Computed values

crystal, symmetry, case, method, N(E) within ~0.2 eV of EF [states/eV per atom], energy difference ΔE with respect to the unstrained lattice [meV per atom], ⟨σ∥⟩ (tension positive) [GPa]
Cr4Ru, "I4/m, #87", "-3% biaxial strain parallel to (100), zero out-of-plane strain", GGA-PBEsol, 1.068, 47.76, -23.42